{"compound": "LaInO₃/PbSnO₃ heterojunction, coherently strained to (001)-oriented LaInO₃", "method": "a dielectric-dependent hybrid+SOC", "valence band offset ΔEv (positive if lower in the second layer) [eV]": -0.458, "theoretical energy gap of the first layer [eV]": 4.780, "theoretical energy gap of the second layer [eV]": 2.993}
{"compound": "Ge/Al₀.₅Ga₀.₅As₀.₉₃₇₅P₀.₀₆₂₅ heterojunction, coherently strained to (110)-oriented GaAs", "method": "HSE06+SOC", "valence band offset ΔEv (positive if lower in the second layer) [eV]": 0.961, "theoretical energy gap of the first layer [eV]": 0.711, "theoretical energy gap of the second layer [eV]": 1.960}
{"compound": "ZnTe₀.₂₅S₀.₇₅/Ge heterojunction, coherently strained to (110)-oriented Ge", "method": "HSE06+SOC", "valence band offset ΔEv (positive if lower in the second layer) [eV]": -1.349, "theoretical energy gap of the first layer [eV]": 2.096, "theoretical energy gap of the second layer [eV]": 0.716}
{"compound": "GaSb/MgS0.4375Te0.5625 on GaSb(110)", "method": "HSE06+SOC", "valence band offset ΔEv (positive if lower in the second layer) [eV]": 1.765, "theoretical energy gap of the first layer [eV]": 0.593, "theoretical energy gap of the second layer [eV]": 2.817}
{"compound": "β-In0.5Al1.5O3/β-Ga1.5Al0.5O3 heterojunction, coherently strained to (−201)-oriented β-Ga1.5Al0.5O3", "method": "a dielectric-dependent hybrid+SOC", "remark": "this method failed a lab check: barrier for holes", "valence band offset ΔEv (positive if lower in the second layer) [eV]": 0.027}
{"compound": "PbSnO3/K0.5Na0.5TaO3 on PbSn0.25Ti0.75O3(001)", "method": "a dielectric-dependent hybrid+SOC", "valence band offset ΔEv (positive if lower in the second layer) [eV]": 0.606, "theoretical energy gap of the first layer [eV]": 3.204, "theoretical energy gap of the second layer [eV]": 3.901}
{"compound": "Pb₀.₅Sr₀.₅ZrO₃/Sr₀.₅Pb₀.₅Zr₀.₅Ti₀.₅O₃ heterojunction, coherently strained to (001)-oriented BaSnO₃", "method": "a dielectric-dependent hybrid+SOC", "valence band offset ΔEv (positive if lower in the second layer) [eV]": -0.040, "theoretical energy gap of the first layer [eV]": 4.332, "theoretical energy gap of the second layer [eV]": 3.319}
{"compound": "β-Ga₁.₅Al₀.₅O₃/β-Al₁.₂₅In₀.₅Ga₀.₂₅O₃ heterojunction, coherently strained to (001)-oriented β-Al₀.₂₅Ga₁.₇₅O₃", "method": "a dielectric-dependent hybrid+SOC", "remark": "this method failed a lab check: barrier for holes", "valence band offset ΔEv (positive if lower in the second layer) [eV]": 0.057}